First-principles data

[DFT (r2SCAN)] InGaZnO4 (amorphous, quench rate = 270 K/ps), In atom (with a share of the trapped electrons; neighbours O at 2.07, 2.30 and 2.56 Å; H at 2.07 Å; nearest metal In at 2.84 Å; 1.93 Å from the defect) at an O vacancy holding one H (charge -1; as H on metal; the missing O was bonded to 2 In and 1 Zn; nearest metals In at 1.9 Å, In at 2.0 Å, In at 2.6 Å, Ga at 3.2 Å and Ga at 3.3 Å) (remark: such values missed their lab check, which had only other elements; a learned potential made the glass; metals trap two of the electrons, and in HSE06 such forms are almost never as stable as charge +1; includes a lasting rearrangement of the glass): C_Q(¹¹⁵In) = -477 MHz, EFG asymmetry parameter η = 0.17